Calculated properties

Calculations on the point defect Ru_{Hf} in monoclinic hafnia (P21/c) (charge -3, spin 1/2, about C1 symmetry, nucleus: O with 3 Hf at 2.02 to 2.12 Å, 2.99 Å from the atom with the most spin) with DFT-HSE06 (remark: this charge is never the stable one) yield a net p spin on the atom (in its PAW sphere) of 0.014 electrons.
Calculations on the gas-phase reaction TeMe(SiMe3) → TeMe + SiMe3 with PBE0-D3(BJ) (remark: spin-orbit coupling is treated only roughly) yield a bond dissociation enthalpy at 298 K of 271.1 kJ/mol and a reaction entropy at 298 K and 1 bar of 158 J/(mol K).
With r²SCAN-D4//ωB97X-D3(BJ), we obtain for the gas-phase DEA channel CHF2CF2CHF2 + e⁻ → CHF2CF2CHF⁻ (as loosely bound fragments) + F (parent molecule: 1,1,2,2,3,3-hexafluoropropane) (remark: not checked against measurements) a thermochemical threshold energy at 0 K of 2.52 eV.
Calculations on the point defect Pt_{i} in alpha-quartz silicon dioxide (P3221) (charge +1, spin 1/2, about C2 symmetry, nucleus: Pt with 2 O at 2.05 Å, part of the defect and with the most spin) with DD-PBE0 on HSE06 geometries yield a net spin on the atom (in its Voronoi cell) of 0.814 electrons.
With DFT-PBEsol, we obtain for 4H-SiC (P63mc) (4H polytype, quasi-cubic (k) Si site) an on-site force constant of Si (softest direction) of 24.6 eV/Å², an on-site force constant of Si (intermediate direction) of 25.6 eV/Å² and an on-site force constant of Si (stiffest direction) of 25.6 eV/Å².
With transition-state theory on r²SCAN+rVV10, we obtain for (dimethylamino)dimethyl(octyl)silane adsorbed on bare ruthenium(0001) (1.57 nm² cell) (remark: crowded by its periodic images) a Arrhenius activation energy of molecular desorption (250 °C) of 2.49 eV, a log10 of the prefactor of molecular desorption in s⁻¹ (250 °C) of 21.5, a log10 of the rate constant of molecular desorption in s⁻¹ (150 °C) of -8.2, a log10 of the rate constant of molecular desorption in s⁻¹ (250 °C) of -2.5, a log10 of the rate constant of molecular desorption in s⁻¹ (350 °C) of 1.4 and a log10 of the rate constant of molecular desorption in s⁻¹ (450 °C) of 4.1.
With r²SCAN+rVV10, we obtain for the reaction HF(g) → F(surface) + 1/2 H2(g) on initially bare Mo(110), after adsorbing 10.7 F per nm² (0.84 nm² cell) (remark: this method missed its lab check) a mean reaction energy (from zero up to this coverage) of -1.50 eV.
Calculations on a dangling bond of N3≡Ga• type near the Si3N4 interface with both polar faces of GaN (0.6 Å into the GaN from interface 1, the Ga face, (0001), of GaN against Si3N4, total charge 0, reaction: Ga-H + H′2 → Ga-H′ + HH′) with HISS + transition-state theory with a kT/h prefactor (remark: one path at one site in one model; not checked against measurements) yield a log10 of the zero-point-corrected forward rate per second (at 125 °C) of -0.8, a log10 of the zero-point-corrected forward rate per second (at 400 °C) of 5.0, a log10 of the zero-point-corrected reverse rate per second (at 125 °C) of -0.8 and a log10 of the zero-point-corrected reverse rate per second (at 400 °C) of 5.0.
With optB88-vdW on rev-vdW-DF2 geometries, we obtain for an ordered monolayer of the phosphonic acid C6H7O3P (R-PO(OH)2 → RPO3H* + ½ H2, R = phenyl) on bare TiN(100) (4.48 molecules per nm², 2 per cell) (remark: this kind of calculation missed its lab check; such changes were mostly too negative; noisy by about 0.05 eV) a change in work function on coating of 0.12 eV.
Calculations on amorphous oxide of indium and gallium, metal atomic ratio 1:2 with DFT-r2SCAN (remark: a learned potential made the glass) yield a share of linked metal-oxygen polyhedra that share a corner of 81 %, a share of linked metal-oxygen polyhedra that share an edge of 19 % and a share of linked metal-oxygen polyhedra that share a face of 0 %.
Calculations on an O atom (bonded to 4 In; to 3 In without the defect; 3.24 Å from the defect) at interstitial H (charge -1; as H on metal; nearest metals Zn at 1.6 Å, In at 1.9 Å, Zn at 2.4 Å, Zn at 2.7 Å and In at 2.8 Å) in non-crystalline In-Zn oxide of metal composition In:Zn = 1:1 with DFT-r2SCAN (remark: not checked against measurements; a learned potential made the glass; usually not the lowest form at this charge; without the cell's charged background, about 0.2 eV higher per unit of positive charge; with the core hole its sign may differ) yield an initial-state O 1s binding-energy shift (relative to its element's mean in the defect-free film) of -0.29 eV and an initial-state O 1s binding-energy shift (relative to the same atom without the defect) of -0.05 eV.
Calculations on the reaction Sn* + 2 BF3(g) → [2 B in Sn's place, with 2 F adsorbed]* + SnF4(g) at a top Sn atom (originally bonded to 5 O) on adsorbate-free rutile-type SnO2(110) (1.29 nm² cell) with r²SCAN+rVV10 (remark: not checked against measurements; sensitive to the slab's thickness; the new atom lies far from the old one's site) yield a reaction energy of the conversion of 0.96 eV.